{"compound": "Hf4FeCu3", "space_group": "P4/mmm", "method": "PBEsol+SOC", "density of states within about 0.2 eV of the Fermi level [states/eV per atom]": 1.072, "largest spin moment on one atom [μB]": 0.845, "largest orbital moment on one atom, in size [μB]": 0.023}
{"compound": "Ti3VO8", "space_group": "Immm", "system": "(100)-plane biaxial strain: +0.75%", "method": "PBEsol", "net moment [μB/atom]": 0.1}
{"compound": "NbMoN2", "space_group": "R-3m", "method": "r2SCAN", "volume [Å³/atom]": 10}
{"compound": "Y2AuMg", "space_group": "Fm-3m", "system": "(111)-plane biaxial strain: -1%", "method": "PBEsol", "volume [Å³/atom]": 24}
{"compound": "VCl3", "space_group": "C2/m", "method": "MS2", "net moment [μB/atom]": 0.5}
{"compound": "Kr", "space_group": "P6_3/mmc", "method": "G0W0+BSE", "median energy of the optical transitions [eV]": 13.50}
{"compound": "TiRhCu2Ni2", "space_group": "Imm2", "method": "PET-OMat-S (machine-learned potential)", "bulk modulus [GPa]": 185}
{"compound": "Ti5In4Ge", "space_group": "P4/mmm", "method": "PBEsol", "volume [Å³/atom]": 18}
{"compound": "MgB4", "space_group": "Pnma", "system": "(001)-plane biaxial strain: +2.4%", "method": "r2SCANh", "calculated smallest direct gap [eV]": 1.034}
{"compound": "CoMo11", "space_group": "Immm", "method": "MACE-MPA-0 (machine-learned potential)", "energy of formation [eV/atom]": 0.1}
{"compound": "CaRuO4", "space_group": "I4_1/a", "method": "PBEsol", "remark": "not the ground state", "net moment [μB/atom]": 0.3}
{"compound": "CoPd3Sn4", "space_group": "P-3m1", "method": "r2SCAN+rVV10", "density of states within about 0.2 eV of the Fermi level [states/eV per atom]": 0.474}
{"compound": "MoCrGaC", "space_group": "P-3m1", "method": "PET-OMat-S (machine-learned potential)", "bulk modulus [GPa]": 162}
{"compound": "MnAu4", "space_group": "C2/m", "method": "r2SCAN", "remark": "not the ground state", "net moment [μB/atom]": 0.0, "measured": "MnAu4 (Ni4Mo type, I4/m): saturation moment per atom = 0.83 μB (0 K, ordered state)"}
{"compound": "TiVRh", "space_group": "P2/c", "system": "external pressure of 20 GPa", "method": "optB88-vdW", "calculated band gap [eV]": 0.0}
{"compound": "Os2Sb2TeS", "space_group": "P-1", "system": "-3.6% uniaxial strain along [010], other dimensions held", "method": "r2SCAN", "hole mass (harmonic mean over directions) [m_e]": 0.607, "energy relative to the unstrained cell [meV/atom]": 23.02, "uniaxial stress, positive in tension [GPa]": -10.20}
{"compound": "CsTaF6", "space_group": "R-3", "method": "HSE06", "remark": "doubtful: it relaxed to a cell whose proportions differ from the given one's by over 8%", "calculated band gap [eV]": 8.7}
{"compound": "LaPtAs", "space_group": "I4_1md", "method": "PBEsol", "lowest optical phonon at the zone centre (negative if imaginary) [cm⁻¹]": 39.08}
{"compound": "Zr3NiGe2Si2", "space_group": "Pmm2", "system": "external pressure of 15 GPa", "method": "BEEF-vdW", "volume [Å³/atom]": 16}
{"compound": "Sr2Co3O3S2", "space_group": "Pbam", "system": "keeping the Sr2Fe3O3S2 lattice", "method": "PBEsol", "net moment [μB/atom]": 0.7}
{"compound": "Li3AcAs2", "space_group": "P-3m1", "method": "HSE06", "bulk modulus [GPa]": 51}
{"compound": "TiHf2VO8", "space_group": "C222", "system": "(100)-plane biaxial strain: +1%", "method": "r2SCAN", "spin polarisation near the Fermi level [%]": 98.50, "largest spin moment on one atom [μB]": 0.878, "mean in-plane stress, positive in tension [GPa]": 2.101}
{"compound": "Y3SiN", "space_group": "Cmcm", "system": "(001)-plane biaxial strain: -0.5%", "method": "r2SCAN", "volume [Å³/atom]": 21}
{"compound": "BeMg3S4", "space_group": "I-42m", "method": "PBEsol", "calculated smallest direct gap [eV]": 3.357}
{"compound": "Ta2MoCo6Al3", "space_group": "P4/mmm", "method": "EAM (force field)", "remark": "doubtful: it relaxed to a cell whose proportions differ from the given one's by over 8%", "shear modulus (Hill average) [GPa]": 44.47, "Young's modulus (Hill average) [GPa]": 119.9, "elastic constant C11 [GPa]": 214.0, "elastic constant C12 [GPa]": 58.91, "elastic constant C13 [GPa]": 120.4, "elastic constant C33 [GPa]": 154.2}
{"compound": "AgCu2AsTe4", "space_group": "I-42m", "method": "r2SCAN", "volume [Å³/atom]": 28}
{"compound": "Cs5AuO2Te", "space_group": "P4/mmm", "system": "uniaxial [001] strain of -1.5%", "method": "revTPSS", "remark": "doubtful", "mean electron mass [m_e]": 0.99}
{"compound": "Pb2MoO4", "space_group": "I4/mmm", "method": "r2SCAN-L", "density of states within about 0.2 eV of the Fermi level [states/eV per atom]": 0.377}
{"compound": "AgCd2GaS2Se2", "space_group": "Cm", "method": "HSE06", "energy of formation [eV/atom]": -0.6}
{"compound": "SrPd2B2", "space_group": "Fddd", "method": "LDA", "density of states within about 0.2 eV of the Fermi level [states/eV per atom]": 0.446}
{"compound": "CdTe", "space_group": "P4_2/mnm", "method": "PBEsol", "calculated smallest direct gap [eV]": 0.818, "measured": "CdTe (zinc blende, F-43m): band gap = 1.5 eV"}
{"compound": "NiFe3O6", "space_group": "Cmmm", "system": "uniaxial [001] strain of -1.5%", "method": "AM05", "net moment [μB/atom]": 0.4}